hybrid DFT (HSE06) predicts that a neutral interstitial H atom in tetragonal Al1 Mo4 Nb5 (No. 123) (periodic cell with 40 atoms) has a DOS near E<sub>F</sub> (about ±0.4 eV) of 0.467 states/eV per atom. DFT (r2SCAN) predicts that Al substituting for Ga in Sr2Ni9Ga (Cmmm) (1 in 4) has a DOS near E<sub>F</sub> (about ±0.4 eV) of 0.978 states/eV per atom, an electron spin polarization in an energy window around E<sub>F</sub> of -51.53 %, a total spin moment m<sub>s</sub> of the cell of 11.87 μB and a maximum atom-resolved spin moment of 0.616 μB. DFT (PBEsol) predicts that orthorhombic Ce1 Co1 Si2 (No. 63) (remark: doubtful: two programs disagree under PBEsol) has a DOS near E<sub>F</sub> (about ±0.4 eV) of 1.372 states/eV per atom. DFT (r2SCAN) predicts that a neutral Ta vacancy (next to 12 Co and 4 Ta) in Ta3NbCo8 (P-4m2) (24-atom cell) has a DOS near E<sub>F</sub> (about ±0.4 eV) of 1.046 states/eV per atom, an electron spin polarization in an energy window around E<sub>F</sub> of -13.85 %, a total spin moment m<sub>s</sub> of the cell of 23.79 μB and a maximum atom-resolved spin moment of 1.600 μB. HISS gives trigonal Hf1 S2 Sn1 Te2 (No. 156) a DOS near E<sub>F</sub> (about ±0.4 eV) of 0.162 states/eV per atom. DFT (r2SCAN) gives Zn at the Cu position (next to 4 Al, 4 Cu and 3 Ir) in triclinic Al3 Cu4 Ir3 (No. 2) (on 1 of 12 sublattice sites) a DOS near E<sub>F</sub> (about ±0.4 eV) of 0.439 states/eV per atom. DFT (r2SCAN) predicts that a neutral missing Nb atom (site 5 of 6) in trigonal C4 Mo1 Nb6 Ta1 (No. 156) (periodic cell with 48 atoms) has a DOS near E<sub>F</sub> (about ±0.4 eV) of 0.431 states/eV per atom. DFT (PBEsol) gives a neutral N interstitial in Ni2AgAl3 (P4/mmm) (24-atom cell) a DOS near E<sub>F</sub> (about ±0.4 eV) of 0.373 states/eV per atom. MS1 predicts that triclinic C3 Hf8 N3 (No. 2) has a DOS near E<sub>F</sub> (about ±0.4 eV) of 0.432 states/eV per atom. hybrid DFT (HSE06) predicts that tetragonal Cu3 Ga1 Pd4 (No. 139) has a DOS near E<sub>F</sub> (about ±0.4 eV) of 0.194 states/eV per atom. DFT (PBEsol) gives Sn at the As position in monoclinic As1 Pd2 Te1 (No. 14) (on 1 of 8 sublattice sites) a DOS near E<sub>F</sub> (about ±0.4 eV) of 0.460 states/eV per atom. r²SCAN+SOC gives a neutral Ru antisite on the Ti site (site 1 of 4) in monoclinic Ni3 Ru1 Si4 Ti4 (No. 6) (periodic cell with 24 atoms) a DOS near E<sub>F</sub> (about ±0.4 eV) of 0.622 states/eV per atom. DFT-LDA predicts that Sr substituting for Na in NaCrF6 (Fm-3m) (1 in 4) (remark: doubtful: the average over energy may be far from the value at the Fermi level itself, and can even change the other way) has a DOS near E<sub>F</sub> (about ±0.4 eV) of 0.514 states/eV per atom. DFT-LDA gives TaRu3Al2 (P4/mmm) a DOS near E<sub>F</sub> (about ±0.4 eV) of 0.439 states/eV per atom. HSE12s gives a neutral missing Sn atom in tetragonal Pd3 Sn1 (No. 139) (periodic cell with 32 atoms) a DOS near E<sub>F</sub> (about ±0.4 eV) of 0.287 states/eV per atom. rev-vdW-DF2 gives hexagonal C1 Zn1 (No. 194) a DOS near E<sub>F</sub> (about ±0.4 eV) of 0.144 states/eV per atom. DFT (PBEsol) predicts that Zn at the Fe position in cubic Fe1 Nb6 Sn1 (No. 200) (on 1 of 4 sublattice sites) has a DOS near E<sub>F</sub> (about ±0.4 eV) of 1.018 states/eV per atom, an electron spin polarization in an energy window around E<sub>F</sub> of 10.28 %, a total spin moment m<sub>s</sub> of the cell of 1.491 μB and a maximum atom-resolved spin moment of 0.971 μB. optB86b-vdW predicts that orthorhombic Al2 Cu1 Ir1 (No. 67) has a DOS near E<sub>F</sub> (about ±0.4 eV) of 0.088 states/eV per atom. vdW-DF2 predicts that Nb at the Sc position (next to 7 Ga) in orthorhombic Ga3 Pd1 Sc4 (No. 25) (on 1 of 16 sublattice sites) has a DOS near E<sub>F</sub> (about ±0.4 eV) of 0.841 states/eV per atom. hybrid DFT (HSE06) gives a neutral La vacancy (next to 3 As, 2 Bi and 1 Sb) in La4As2SbBi (P2/m) (32-atom cell) a DOS near E<sub>F</sub> (about ±0.4 eV) of 0.280 states/eV per atom. optB88-vdW predicts that tetragonal Pd2 Pt1 Zr1 (No. 123) (remark: doubtful: the average over energy may be far from the value at the Fermi level itself, and can even change the other way) has a DOS near E<sub>F</sub> (about ±0.4 eV) of 0.509 states/eV per atom. SOGGA11 gives Y at the La position in orthorhombic La1 P2 Rh2 (No. 67) (on 1 of 6 sublattice sites) a DOS near E<sub>F</sub> (about ±0.4 eV) of 0.520 states/eV per atom. DFT (PBEsol) gives Si at the Sb position (next to 4 Sb and 6 Zr) in tetragonal Sb4 Zr3 (No. 139) (Si doping level: 5%) a DOS near E<sub>F</sub> (about ±0.4 eV) of 0.525 states/eV per atom. hybrid DFT (HSE06) predicts that P at the C position in tetragonal Al1 C1 Sc2 Zr1 (No. 123) (on 1 of 6 sublattice sites) has a DOS near E<sub>F</sub> (about ±0.4 eV) of 0.340 states/eV per atom. DFT (r2SCAN) gives Nb at the Mo position (15-fold site) in orthorhombic B3 Mo3 Ni1 (No. 63) (on 1 of 18 sublattice sites) a DOS near E<sub>F</sub> (about ±0.4 eV) of 0.357 states/eV per atom. HSEsol predicts that a neutral Zn vacancy (site 4 of 6) in Mg3Zn8Ga (Cm) (36-atom cell) has a DOS near E<sub>F</sub> (about ±0.4 eV) of 0.257 states/eV per atom. hybrid DFT (HSE06) gives monoclinic Al3 Sr2 Zn1 (No. 8) a DOS near E<sub>F</sub> (about ±0.4 eV) of 0.365 states/eV per atom. hybrid DFT (HSE06) gives cubic Mn2 W1 (No. 227) a DOS near E<sub>F</sub> (about ±0.4 eV) of 0.856 states/eV per atom. DFT (PBEsol) predicts that Mo at the vanadium position in tetragonal Ru2 Si1 V1 (No. 123) (on 1 of 8 sublattice sites) (remark: doubtful) has a DOS near E<sub>F</sub> (about ±0.4 eV) of 1.071 states/eV per atom and an electron spin polarization in an energy window around E<sub>F</sub> of 25.67 %. rVV10 predicts that monoclinic S4 Sn1 Te2 Ti2 (No. 8) has a DOS near E<sub>F</sub> (about ±0.4 eV) of 0.344 states/eV per atom, a Hill shear modulus of 16.59 GPa, an E<sub>Hill</sub> of 42.02 GPa, a highest Γ-point phonon frequency of the simulation cell of 336.5 cm^-1, a mixing energy relative to Ti<sub>3</sub>S<sub>4</sub>Te<sub>2</sub> and Sn<sub>3</sub>S<sub>4</sub>Te<sub>2</sub> in the C2/m structure of 46.20 meV atom⁻¹ and a ν (Hill average) of 0.267. DFT-LDA gives a neutral Ca antisite on the Sr site in orthorhombic Au1 Ca1 Si3 Sr1 (No. 69) (periodic cell with 24 atoms) a DOS near E<sub>F</sub> (about ±0.4 eV) of 0.247 states/eV per atom. vdW-DF gives orthorhombic La7 Pt2 Te2 (No. 44) a DOS near E<sub>F</sub> (about ±0.4 eV) of 1.140 states/eV per atom.